First-principles data

Formula; Functional; Remark; Nearest-neighbor Cu distance at the saddle point of the minimum-barrier hop [Å]; Height h at the TS of the most favorable hop, above the top atom of the clean surface [Å]; q_Bader at the saddle point of the easiest hop [e]; Absolute Hirshfeld spin moment of the adatom at the saddle point of the easiest hop [μB]
single Mo adatom on Co-substituted Cu(111) (Co in 1/4 of the top layer); DFT (PBEsol); "functionals disagree on its spin; the added element's arrangement is assumed"; 2.48; 1.93; 0.41; 3.64